DFT results

| compound | method | remark | length of the breaking Hf-N bond in the transition state [Å] | total net Bader charge of the adsorbed species in the TS geometry [e] | ΔE_ZPE‡ for the forward reaction [eV] |
|---|---|---|---|---|---|
| reaction Hf(CH3NCH2)(N(CH3)2)* → Hf(N(CH3)2)* + CH3NCH2* on Hf/N-terminated HfN(100) | rev-vdW-DF2 | the saddle has no imaginary mode on a rigid slab; the program warned about an electronic state | 3.47 | -0.97 | -0.02 |